Crystal, Space group, Functional, Result, experimental value
tetragonal strontium copper cobalt nitride Sr2Cu3Co2N3, "P42/mmc, No. 131", r2SCAN meta-GGA, density 5.86 g/cm³; energy above competing phases 154 meV/atom; cohesive energy 4.13 eV/atom; states at Fermi level 0.26 per eV per atom, -
GaP3N6, Fdd2, r2SCAN+rVV10, density 3.80 g/cm³; energy above competing phases -39 meV/atom; cohesive energy 4.80 eV/atom, -
monoclinic NbMoSn2 intermetallic, "C2/m, No. 12", r2SCAN meta-GGA, density 8.54 g/cm³; energy above competing phases 76 meV/atom; cohesive energy 4.66 eV/atom; states at Fermi level 0.41 per eV per atom, -
tetragonal Li2Ru2Ge2B, "I4mm, No. 107", r2SCAN meta-GGA, density 5.65 g/cm³; cohesive energy 4.49 eV/atom; states at Fermi level 0.281 per eV per atom, -
tetragonal manganese antimonide Mn3Sb2, "P-4m2, No. 115", r2SCAN meta-GGA, density 5.29 g/cm³; cohesive energy 3.08 eV/atom, -
hexagonal copper zirconium molybdenum nitride CuZr2MoN4, "P-6m2, No. 187", r2SCAN meta-GGA, density 6.72 g/cm³; energy above competing phases 234 meV/atom; cohesive energy 5.99 eV/atom; states at Fermi level 0.21 per eV per atom, -
tetragonal palladium indium selenide PdIn2Se4, "P4/mcc, No. 124", r2SCAN+rVV10, density 6.01 g/cm³; energy above competing phases 11 meV/atom; cohesive energy 3.51 eV/atom, -
monoclinic V3Si2O8, "C2, No. 5", r2SCAN+U, density 4.27 g/cm³; energy above competing phases 75 meV/atom, -
triclinic LaGeP2, "P-1, No. 2", r2SCAN+rVV10, density 5.13 g/cm³; energy above competing phases 105 meV/atom; cohesive energy 4.71 eV/atom; states at Fermi level 0.04 per eV per atom, -
TiSn2, Fddd, r2SCAN meta-GGA, density 7.04 g/cm³; cohesive energy 3.95 eV/atom; states at Fermi level 0.673 per eV per atom, -
BaFe2Ge2, I4/mmm, r2SCAN meta-GGA, density 6.04 g/cm³; energy above competing phases 149 meV/atom; cohesive energy 4.06 eV/atom; states at Fermi level 0.16 per eV per atom, -
hexagonal strontium calcium gold arsenide SrCaAu2As2, "P-6m2, No. 187", r2SCAN+rVV10, density 8.04 g/cm³; energy above competing phases 0 meV/atom; cohesive energy 4.00 eV/atom; states at Fermi level 0.03 per eV per atom, -
monoclinic Li4O(O2), "Pm, No. 6", r2SCAN meta-GGA, density 2.21 g/cm³; energy above competing phases 25 meV/atom; cohesive energy 3.82 eV/atom, -
tetragonal scandium nickel germanide ScNi2Ge2, "I4/mmm, No. 139", r2SCAN meta-GGA, density 6.87 g/cm³; energy above competing phases 35 meV/atom; cohesive energy 4.81 eV/atom; states at Fermi level 0.72 per eV per atom, -
Be15Al4O21, P31m, HSE06 hybrid DFT, density 3.26 g/cm³; energy above competing phases 53 meV/atom, -
rhombohedral MgGa2GeO6, "R3, No. 146", r2SCAN meta-GGA, density 5.76 g/cm³; energy above competing phases 47 meV/atom; cohesive energy 5.00 eV/atom, -
trigonal barium iodate, "P-3, No. 147", r2SCAN meta-GGA, density 4.75 g/cm³; energy above competing phases 41 meV/atom; cohesive energy 3.50 eV/atom, Ba(IO3)2 (C2/c): density 5.23 g/cm³ (293 K)
monoclinic Mn2CrSbS6, "C2/c, No. 15", r2SCAN+U+rVV10, density 3.85 g/cm³; energy above competing phases 53 meV/atom; states at Fermi level 0.20 per eV per atom, -
Ge2O3, R-3c, r2SCAN+U, density 3.80 g/cm³, -
triclinic RuIrSn6 intermetallic, "P-1, No. 2", r2SCAN meta-GGA, density 9.27 g/cm³; energy above competing phases 47 meV/atom; cohesive energy 4.26 eV/atom; states at Fermi level 0.36 per eV per atom, -
monoclinic gallium boride Ga2B, "C2/m, No. 12", r2SCAN meta-GGA, density 5.23 g/cm³; energy above competing phases 88 meV/atom; cohesive energy 3.87 eV/atom; states at Fermi level 0.20 per eV per atom, -
orthorhombic copper iron fluoride Cu2FeF6, "P21212, No. 18", r2SCAN+U, density 4.70 g/cm³; energy above competing phases 21 meV/atom, -
orthorhombic calcium cobalt aluminum silicide Ca3Co5AlSi6, "Pmm2, No. 25", r2SCAN meta-GGA, density 4.45 g/cm³; cohesive energy 4.58 eV/atom; states at Fermi level 0.449 per eV per atom, -
H2Si2CO3, R3m, r2SCAN+rVV10, density 1.78 g/cm³; energy above competing phases 42 meV/atom; cohesive energy 5.62 eV/atom, -
monoclinic Cu8Al4CrGeO14, "Cm, No. 8", r2SCAN meta-GGA, density 5.53 g/cm³; energy above competing phases 27 meV/atom; cohesive energy 5.15 eV/atom, -
orthorhombic yttrium copper germanide YCu3Ge2, "Pmmn, No. 59", r2SCAN meta-GGA, density 7.40 g/cm³; energy above competing phases 46 meV/atom; cohesive energy 4.34 eV/atom; states at Fermi level 0.33 per eV per atom, -
Ti2V4CoAl3, R-3m, DFT (PBEsol), density 5.34 g/cm³; energy above competing phases 120 meV/atom; states at Fermi level 1.29 per eV per atom, -
triclinic sodium barium strontium silicide Na2Ba2Sr5Si16, "P1, No. 1", r2SCAN meta-GGA, density 3.03 g/cm³; energy above competing phases 58 meV/atom; cohesive energy 3.91 eV/atom, -
tetragonal yttrium cobalt silicide YCo4Si2, "P42/mnm, No. 136", r2SCAN meta-GGA, density 6.77 g/cm³; energy above competing phases 122 meV/atom; cohesive energy 5.04 eV/atom; states at Fermi level 0.68 per eV per atom, -
triclinic NaReSiO6, "P-1, No. 2", r2SCAN+rVV10, density 4.26 g/cm³; energy above competing phases 41 meV/atom; cohesive energy 5.76 eV/atom, -
tetragonal scandium vanadium germanide ScV2Ge, "P4/mmm, No. 123", r2SCAN meta-GGA, density 5.35 g/cm³; energy above competing phases 45 meV/atom; cohesive energy 4.79 eV/atom; states at Fermi level 0.59 per eV per atom, -
rhombohedral lithium germanide LiGe, "R-3m, No. 166", r2SCAN meta-GGA, density 3.66 g/cm³; energy above competing phases 83 meV/atom; cohesive energy 2.95 eV/atom; states at Fermi level 0.11 per eV per atom, LiGe (I41/a): density 3.75 g/cm³